## hydroxylated (101) face of α-cristobalite SiO2 with 4.9 OH nm⁻² present as single silanols, band of the antisymmetric C-H stretch of CH3 bonded to In (4 modes per cell) at the reacting site after the step O-SiMe3* + InMe3 → O-InMe2* + SiMe4 (earlier: SiMe3(NMe2) binds at O-H and loses NMe2 as HNMe2), 1.6 nm² cell
rev-vdW-DF2 results
remark: the product may have lower forms
mean length of the stretching bonds: 1.099 Å